r²SCAN+rVV10 run on CoCp2 adsorbed on fluorinated wurtzite ZnO(10-10), with 11.9 F per nm², associative (non-dissociative) adsorption at 0.75 nm⁻² (remark: a self-trapped state could be lower; the gap nearly closes, so it's sensitive to the cell and method; the surface is metastable, as it has a lower form) finished: nonlocal vdW term of the adsorption energy = -0.51 eV
r²SCAN+rVV10 run on SiH4 on clean RuAl(110), coverage 1.00 per nm², reacted: split into SiH2 (on Ru) and 2 × H (on Ru), 2 Si-H bonds opened finished: nonlocal vdW term of the adsorption energy = -0.26 eV
r²SCAN+rVV10 run on B2H6 on clean Ir(111), coverage 0.98 per nm², reacted: split into B2H3 (on Ir) and 3 × H (on Ir), 4 B-H bonds opened finished: nonlocal vdW term of the adsorption energy = -0.42 eV
r²SCAN+rVV10 run on TiCl4 adsorbed on the clean C54 TiSi2(001) surface, coverage 0.64 per nm², reacted: split into TiCl3 (on Si and Ti) and Cl (on Ti), 1 Ti-Cl bond opened (remark: the thin slab distorts; the surface is metastable, as it has a lower form) finished: nonlocal vdW term of the adsorption energy = -0.57 eV